DFT results

Calculations on germanium-site arsenic (AsGe) in Cu₂GePd₆ in C2/m, no. 12 (substituted fraction x = 1/4) with r2SCAN yield a mean density of states in a window of roughly ±0.4 eV centred on E_F of 0.536 states/eV per atom.
Calculations on a neutral missing sulfur atom (VS) (site 2 of 6) in NaP₂S₆Y in P-1, no. 2 (supercell of 40 atoms) with r2SCAN50 yield a computed largest energy gap near the Fermi level of 5.919 eV and a computed energy of the lowest unoccupied state relative to the highest occupied state of 5.919 eV.
With HISS, we obtain for the (100) surface of Cs2TeCl4Br2 in I4/mmm (11.3 Å film) (remark: doubtful: it includes the strain energy of another functional's geometry) a surface formation energy of 0.1 J/m2.
With PBEsol+DMFT, we obtain for a (100) film of WMoCr (about 9 Å thick (on the ordered crystal's own axes), with V for the outermost Cr) a largest paramagnetic-state d-shell local moment at long times of 0.445 μ_B, a maximum equal-time d-shell moment of 1.958 μ_B and a m*/m_band of 1.206.